Calculated properties

amorphous indium gallium oxide with an atomic In:Ga ratio of 2:1, In atom (bonded to 5 O; to 6 O without the defect; 2.31 Å from the defect) at an O vacancy (charge 0; the missing O was bonded to 4 In; nearest metals In at 1.7 Å, In at 1.9 Å, In at 2.3 Å, In at 2.4 Å and Ga at 3.5 Å) by r²SCAN (remark: not checked against measurements; a learned potential made the glass; it may ionize in a larger cell; with the core hole its sign may differ) -> initial-state indium 1s core-electron binding energy minus its mean value in the film without defects 0.02 eV, ΔEB(In 1s, initial state) with respect to the same site in the defect-free cell 0.38 eV
reaction Ru(acac)3* → Ru(acac)2* + acac* on Al-terminated RuAl(100) precovered with 11.2 H per nm², 1.61 nm² cell, acac: acetylacetonate by r2SCAN+rVV10//rev-vdW-DF2 (remark: the same calculation in rev-vdW-DF2 missed its lab check on clean surfaces' barriers; any barrier to entering the layer is left out) -> saddle-point energy with respect to the gaseous reactant -4.30 eV
diamond cubic Si (space group Fd-3m), Se on Si's site next to interstitial Ni, charge +2, atom: Se with 1 Ni at 2.33 Å and 4 Si at 2.45 to 2.68 Å, part of the defect by r2SCAN ΔSCF (remark: such values missed their lab check, which had only other elements; one k-point can split like atoms by about 0.3 eV) -> initial-state Se 3d binding-energy shift with respect to the Se_Si defect with charge 0 0.99 eV
Mo(CO)₆ on θ-TaN(0001) carrying a complete NH overlayer in the lattice sites of the next N layer, molecular adsorption, coverage 1.12 nm⁻² by r2SCAN+rVV10 (remark: an idealized termination) -> E_def(surface) 0.00 eV, E_def(adsorbate) 0.02 eV, adsorbate-surface interaction energy E_int at the adsorbed geometry -0.46 eV, ΔEc,nl on adsorption (nonlocal dispersion term) -0.40 eV
SiGe (F-43m) with Mn on 1.56% of the Ge sites (3.7×10²⁰ cm⁻³), ordered alloy, periodic array of neutral dopants, at the undoped r2SCAN lattice, no spin-orbit coupling by r²SCAN (remark: not checked against measurements; its carriers are neither clearly free nor bound; the valence band edge is ill-defined) -> minority-channel Mn d-level centroid in the conduction band, E − E_VBM 1.32 eV, bottom of the Mn d level in the conduction band in the minority-spin channel, referenced to the valence band maximum 0.73 eV, E_top of the minority-spin Mn d conduction-band level − E_VBM 1.62 eV, minority-spin Mn d-level occupancy in the CB 0.0 %, minority-spin Mn d conduction-band level weight on Mn 43 %
NH₃ attack on a Si(OSiH₃)₃-OH cluster representing SiO₂ with Si–O bond rupture in aqueous medium, 3 extra explicit H2O, [etchant] = 1 M, associative pathway by PBE0-D3(BJ)/SMD//B3LYP-D4 (remark: this method missed its lab check; a structure keeps a stray imaginary mode) -> relative free energy ΔG of the adduct INT3 at 25 °C with the separated reactants as reference 99.4 kJ mol⁻¹
hydroxylated monoclinic ZrO2(-111), with 4.5 bridging OH per nm², ordered monolayer of the aminosilane C12H29NSi (O-H* + R-SiMe2(NMe2) → O-SiMe2R* + HNMe2, R = octyl), 2.25 molecules per nm², 1 per cell by rev-vdW-DF2 (remark: includes a rearrangement of the surface) -> number of tail bonds in the gauche conformation 0 per cell, average number of bonds formed with the substrate 1 per molecule, d(Si_mol–O_surf) 1.66 Å
gaseous VH(OEt)3⁻, triplet, anion of: triethoxohydridovanadium by ωB97X-D3(BJ) -> V partial atomic charge (Hirshfeld) 0.35 e, Hirshfeld charge of the lone H atom attached to the central V atom -0.20 e, per-ligand Hirshfeld charge of ethoxo -0.38 e, spin population (Hirshfeld) of the vanadium atom 1.86, unpaired spin population on the terminal H of the central V from Hirshfeld analysis 0.01, Hirshfeld spin population on each ethoxo ligand 0.04
Pt (space group Fm-3m), Br interstitial, HBr and H₂ partial pressures of 1 bar each, compound formation neglected by PBEsol on rescaled r2SCAN geometries (remark: not checked against measurements; run without spin, though r2SCAN would give the crystal moments; the small cell strains the interstitial, raising its energy) -> common logarithm of the equilibrium Br-to-host atom ratio in solid solution at 100 °C -106.0, common logarithm of the equilibrium Br-to-host atom ratio in solid solution at 400 °C -61.2, common logarithm of the equilibrium Br-to-host atom ratio in solid solution at 800 °C -40.3
4H-SiC (space group P63mc), B on C's site next to Mg on Si's site, on the quasi-cubic site of C and the quasi-cubic site of Si, net spin 0 μB at charge -1 and 1 μB at charge -2, in a metastable form at charge -1 by HISS (remark: such values missed their lab check) -> vertical emission energy for recombination of a conduction band electron with the defect in charge state -1 1.09 eV, vertical photoionisation energy for electron release from charge state -2 2.07 eV, vertical optical emission energy, defect to valence band, charge -2 before capture 1.61 eV, vertical hole photoionization energy of the defect in charge state -1 2.59 eV
a-Ta₂O₅ (4.7 OH/nm²), C atom (bonded to 2 H, O and C) of intact adsorbed EtOH, θ = 0.79 nm⁻² by r2SCAN ΔSCF on r2SCAN+rVV10 geometries (remark: not checked against measurements; one small patch, and a learned potential made the glass; the surface is metastable, as it has a lower form) -> shift in C 1s binding energy relative to C bonded to 2 H, O and C in gas-phase ethanol -0.97 eV, initial-state part of the C 1s shift (relative to C bonded to 2 H, O and C in gaseous EtOH) 0.37 eV, final-state (screening) part of the C 1s shift (relative to C bonded to 2 H, O and C in gaseous EtOH) -1.34 eV
GaN(0001) with three OH and one H₂O per four top-layer Ga atoms, one on each, etch step *Ga + *OH + HBr(g) → *Ga-Br + H2O(g) (HBr turning OH into H2O), surface unit cell of 1.05 nm² by r2SCAN+rVV10 (remark: other bonds change too; the polar slab has an unscreened field; the surface is metastable, as it has a lower form) -> d(Ga-Br) in the product for the intended bond 4.01 Å
WS2 (space group P63/mmc), 2H polytype, in shear on (0001) along [2-1-10], other stresses relaxed by r2SCAN+rVV10 -> change in volume when sheared to 8.8% strain 1.4 %, change in volume when sheared to 10.5% strain 1.7 %
bare GaP(110), reaction Zn(C2H5)2(g) → ZnC2H5* + C2H5* (dissociative adsorption; ZnC2H5 goes to the P atom and C2H5 to the Ga atom) at two bonded surface atoms (bare Ga and bare P), 1.25 nm² surface cell by r2SCAN+rVV10 -> newly formed Zn–P bond distance in the final state 2.26 Å, newly formed C–Ga bond distance in the final state 1.99 Å
one water molecule incorporated either molecularly or dissociatively (two OH) in amorphous InZnO of composition In:Zn = 1:3, at a site beside a void where it rests at charge 0 as two hydroxyls, with O bonded to Zn at 2.00 Å, In at 2.14 Å, Zn at 2.15 Å, and O bonded to Zn at 1.94 Å, Zn at 2.02 Å, Zn at 2.10 Å, Fermi level at the conduction band minimum, against water vapour by HISS (remark: a learned potential made the glass; not checked against measurements, and a related check on crystals missed; without dispersion; one site in one model) -> formation energy at charge 0 -1.49 eV
a 2-atom Nb cluster on monolayer MoSe2, unreacted with the surface by HSE06+D3(BJ)//r2SCAN+rVV10 (remark: the same calculation in r2SCAN+rVV10 missed its lab check; rests on an intact structure that is metastable against reacting with the surface) -> energy of the heaped or upright form relative to the flat-lying form 0.65 eV
perovskite SrZrO3 with 1 Zn for Zr and 2 La for Sr in 8 formula units, lowest arrangement found, stress-free, space group P1, pseudocubic axes a ≤ b ≤ c by r2SCAN+rVV10 (remark: this method missed its lab check; the cell is polar, so this may be a frozen ferroelectric's response) -> soft-mode frequency ωs in the a direction 123 cm^-1, soft TO mode frequency for E ∥ b 237 cm^-1, ω_soft (E ∥ c) 208 cm^-1, soft-mode fraction of the ionic dielectric constant along a 0.12, soft-mode share of the b-axis lattice permittivity 0.09, soft-mode fraction of the ionic dielectric constant along c 0.11
Ba-substituted rocksalt SrO (8 Ba_Sr per 16-f.u. cell), SG P1, 1 SQS cell, unstressed, pc axes a ≤ b ≤ c by DFT-LDA (remark: not checked against measurements; includes local shifts around the defects) -> polar displacement parallel to a averaged over strontium sites 0.005 Å, mean Sr polar displacement ⟨ub⟩ 0.003 Å, average Sr polar off-centering along c 0.007 Å
a Si dangling bond (backed by three Si) near the interface of HfSiO4 on Si(001), 0.5 Å into the Si from interface 2, the lower (001) face of Si against HfSiO4, total charge 0, reaction: Si• + H2O → Si-OH + H by LC-ωPBE (remark: one path at one site in one model; the released atom ends up bonded, not free; an end point may not be fully relaxed; the path dips below its start; not checked against measurements) -> energy of the initial state with respect to the neutral dangling bond plus free H₂O -0.03 eV
reaction 5/2 Zr(CH3O)(MeCp)2(CH3)(g) + Si2Cl6(g) → ZrSi2(s) + 3/2 ZrCl4(g) + 5 cyclo[C(CH2)CHCHCHCH](g) + 5/4 C2H2(g) + 5/2 CO(g) + 35/4 H2(g) by r2SCAN+rVV10//rev-vdW-DF2 (remark: this method missed its lab check, putting depositions too far uphill) -> ΔEel for the reaction 20.04 eV, thermodynamic driving force as ΔG of reaction at 200 °C, each gas at 1 bar 7.46 eV, thermodynamic driving force as ΔG of reaction at 300 °C, each gas at 1 bar 5.32 eV, thermodynamic driving force as ΔG of reaction at 400 °C, each gas at 1 bar 3.18 eV
gas-phase dissociation Pd(NH2)(hfac)⁺ → Pd(hfac)⁺ + NH2, hfac: hexafluoroacetylacetonato by ωB97M-V//ωB97X-D3(BJ) (remark: not checked against measurements) -> 0 K dissociation energy 2.42 eV
the aqueous cleavage of the Sn-O bond of Sn(OH)-OSnOH (a cluster model of SnO) by HF with H3O⁺, 3 further explicit waters, etchant at 1 mol/L, its parts already together, a path on which the metal first binds the new group by r2SCAN-D4/SMD//B3LYP-D4 (remark: this method missed its lab check; includes the metal's uptake of water; the metal may hold too few waters; forms with a further bridge, which can be much lower, were left out) -> ΔGRC relative to isolated reactants (T = 25 °C) -132.0 kJ mol⁻¹, activation free energy from the separated reactants to the first transition state (Sn–F bond formation) at 25 °C -115.8 kJ mol⁻¹, Gibbs free energy change from the separated reactants to the bond-intact intermediate bearing a new non-water ligand on the metal center at 25 °C -160.4 kJ mol⁻¹, Gibbs free energy change from the separated reactants to the product complex at 25 °C -142.4 kJ mol⁻¹
theta-Al₂O₃, vacancy–Hf complex (V_Al–Hf_Al), charge 0, spin 1, on the Al site with 4 O at a mean 1.77 Å and the Al site with 4 O at a mean 1.77 Å, about Cs symmetry, nucleus: Al with 4 O at 1.75 to 1.79 Å, 3.19 Å from the atom with the most spin, mean of 2 alike by HSE (remark: the ground state is unsure; the isotropic part lacks core polarization) -> smallest-magnitude principal component of A(²⁷Al) -1.14 MHz, intermediate-magnitude principal value of the ²⁷Al hyperfine tensor -2.00 MHz, principal ²⁷Al hyperfine coupling of largest magnitude -2.14 MHz
loss of CH₂CHCH₂ from Al(CH₃CH(CH₂)CH₃)2(CH₂CHCH₂)* to give Al(CH₃CH(CH₂)CH₃)2* + CH₂CHCH₂* on Al-terminated Ni₂Al₃(10-11) by r2SCAN+rVV10//rev-vdW-DF2 (remark: this method puts whole depositions too far uphill) -> ΔE_rxn (species adsorbed separately) -0.53 eV